Computed values

At the r2SCAN level, NiSi (MnP-type), (111) twin boundary, S on Ni site (areal solute density 1/1.14 nm⁻²) (remark: not checked against measurements; the cut leaves faces that lie above the crystal's plain ones) shows a Rice-Wang change in the work of separation per solute atom (negative if embrittling) (solute left where the cleavage finds it) of -2.54 eV, a change in the work of separation per area (solute left where the cleavage finds it) of -0.36 J/m² and a free-surface segregation energy from a substitutional site in bulk NiSi (negative if bound) (solute left where the cleavage finds it) of -4.24 eV.
According to HSE06 on r²SCAN geometries, an O atom (bonded to 2 In and 1 Ga; 3.39 Å from the defect) at an O vacancy holding two H (charge +2; as one H on metal and a hydroxyl; the missing O was bonded to 2 In and 1 Ga; nearest metals Ga at 1.9 Å, In at 2.3 Å, In at 2.3 Å, Ga at 3.6 Å and In at 3.7 Å) in amorphous In-Ga oxide (In:Ga = 1:1) (remark: such values missed their lab check; a learned potential made the glass) has a quadrupole coupling C_Q of ¹⁷O of 5.64 MHz.
According to r²SCAN+rVV10, Gd-doped polar orthorhombic Hf0.5Zr0.5O2 (Pca2₁) with Gd on 12.5% of cation sites and charge-compensating vacancies on 3.12% of O sites (film orientation (001), +2% biaxial strain, Hf14Zr14Gd4O62 simulation cell, one quasi-random structure) has an effective coordination number of O of 3.3 and a mean bond length of O of 2.156 Å.
At the PBEsol level, Ga migration by the vacancy mechanism in diamond cubic Si (Fd-3m) (path: the lowest for long-range travel, on Si's site, paired with a vacancy of Si, charge 0) (remark: the same calculation in r2SCAN missed its lab check) shows a lowest principal value of the saddle's elastic dipole less the ground state's orientation average (positive if it expands the crystal) of -11.8 eV, a middle principal value of the saddle's elastic dipole less the ground state's orientation average (positive if it expands the crystal) of -5.2 eV and a highest principal value of the saddle's elastic dipole less the ground state's orientation average (positive if it expands the crystal) of 1.9 eV.
According to r2SCAN, an O atom (bonded to 2 In and 1 Zn; 3.49 Å from the defect) at an O vacancy holding two H (charge +2; as one H on metal and a hydroxyl; the missing O was bonded to 2 In and 1 Ga; nearest metals Ga at 1.7 Å, In at 2.0 Å, In at 2.3 Å, In at 3.6 Å and Zn at 4.6 Å) in low-density amorphous InGaZnO4 (4.75 g/cm³) (remark: such values missed their lab check; a learned potential made the glass) has a quadrupole coupling C_Q of ¹⁷O of 4.70 MHz and a field-gradient asymmetry η of 0.36.
At the rev-vdW-DF2 level, the band of the symmetric Si-Cl stretch of Cl bonded to Si (mixed with the motion of the slab's own bonds; skeletal bend at Si bonded to three Cl and O; one mode per cell) at the reacting site after the step O-H* + Si(nPr)Cl3 → O-SiCl3* + C3H8 on hydroxylated α-cristobalite SiO2(101) (single silanols, 4.9 OH/nm²) (cell area 1.6 nm²) (remark: such values missed their lab check in r2SCAN+rVV10; the product may have lower forms; less sure, as it couples to atoms that were held) shows a harmonic wavenumber of 436 cm-1.
At the r²SCAN+rVV10 level, one Sb atom on free-standing monolayer 1H-MoTe2 with two Te vacancies, one in each face and as close as they can be (where it lands) (remark: this method missed its lab check) shows a distance from the sheet's mid-plane of 2.12 Å.
At the transition-state theory on ωB97M-V//PBE0-D3(BJ) level, the gas-phase reaction TaCl5 + NH3 → TaCl4(NH2) + HCl (remark: not checked against measurements; the barrier from the reactants' complex may be much higher) shows a log10 of the rate per molecule in s⁻¹ under 100 Pa of the co-reactant (200 °C) of -0.2, a log10 of the rate per molecule in s⁻¹ under 100 Pa of the co-reactant (300 °C) of 0.3 and a log10 of the rate per molecule in s⁻¹ under 100 Pa of the co-reactant (400 °C) of 0.7.
At the ωB97M-V/C-PCM//B3LYP-D4 level, the aqueous Ge–H oxidation reaction between CH3C(O)OOH and the GeH(GeH3)(OH)-H cluster model of Ge (single-step oxidation in 1 M etchant, 3 extra water molecules treated explicitly) (remark: this method missed its lab check; probably too high, as this functional overestimates saddles with a long O-O bond) shows a Gibbs energy of the transition state relative to the separated reactants (Ge-O forms, H-O forms, Ge-H breaks, O-O breaks and 2 H transfers, 25 °C) of 131.1 kJ/mol.
At the RPBE//r²SCAN+rVV10 level, initially unpassivated iridium (111) surface with hydrogen adsorbed to an areal density of 5.2 atoms/nm² (0.76 nm² surface cell) (remark: r2SCAN+rVV10 missed its lab check on level shifts) shows a work function of 5.32 eV and a change in work function from the unmodified surface of -0.04 eV.
According to r²SCAN+rVV10//rev-vdW-DF2, the reaction Mo(CH2CHCH2)Cp(CO)* → Mo(CH2CHCH2)(Cp)* + CO* on Mo(111) (remark: the same calculation in rev-vdW-DF2 missed its lab check) has an activation barrier from the adsorbed reactant of 0.01 eV.
At the rev-vdW-DF2 level, RuO4 adsorbed on Ru(0001) precovered with 9.8 O per nm² (1.02 nm² cell) shows a net Bader charge on the adsorbate of -1.09 e, a work function change on adsorption of 0.14 eV and a highest harmonic wavenumber of the adsorbate of 928 cm-1.